With DFT (LDA), we obtain for orthorhombic palladium monosilicide (PdSi) in Cmmm (on the lattice of TiSi) an electronic DOS in a window of about ±0.2 eV centered on the Fermi energy of 0.470 states/eV per atom.
Calculations on trigonal MnPtTe2 in P-3m1 with RPBE yield an electronic DOS in a window of about ±0.2 eV centered on the Fermi energy of 0.566 states/eV per atom, an average v_F of 5.763 10⁵ m/s, a spin polarization P close to the Fermi level of -7.02 % and a highest spin magnetic moment among all atomic sites of 3.788 μ_B.
With RPBE, we obtain for monoclinic Ni3Ag2CuSn2 in Pm (+0.5% biaxial strain in the (010) plane) an electronic DOS in a window of about ±0.2 eV centered on the Fermi energy of 0.494 states/eV per atom.
With DFT-PBEsol, we obtain for tetragonal PdNi in P4/nmm an electronic DOS in a window of about ±0.2 eV centered on the Fermi energy of 1.476 states/eV per atom, an average v_F of 2.532 10⁵ m/s, a spin polarization P close to the Fermi level of -68.34 % and a highest spin magnetic moment among all atomic sites of 0.837 μ_B.
With DFT-PBEsol, we obtain for trigonal GeSi3C3Sn in P3m1 (+1.5% biaxial strain in the (10-10) plane, other dimensions held) an electronic DOS in a window of about ±0.2 eV centered on the Fermi energy of 0.154 states/eV per atom, a total energy per atom referenced to zero strain of 6.694 meV per atom and a mean in-plane normal stress in the tension-positive convention of 5.139 GPa.
Calculations on rhombohedral Lu4IrAuAg2 in R-3m with r²SCAN+rVV10 yield an electronic DOS in a window of about ±0.2 eV centered on the Fermi energy of 0.532 states/eV per atom.
Calculations on FeCoAgPb in F-43m (on the lattice of FeCoCuPb) with WC (remark: doubtful) yield an electronic DOS in a window of about ±0.2 eV centered on the Fermi energy of 0.414 states/eV per atom and a spin polarization P close to the Fermi level of -8.80 %.
Calculations on rhombohedral GeSb2Se2Te2 in R-3m (+3% biaxial strain in the (0001) plane) with DFT (LDA) yield an electronic DOS in a window of about ±0.2 eV centered on the Fermi energy of 0.205 states/eV per atom, a total energy per atom referenced to zero strain of 11.11 meV per atom and a mean in-plane normal stress in the tension-positive convention of 2.087 GPa.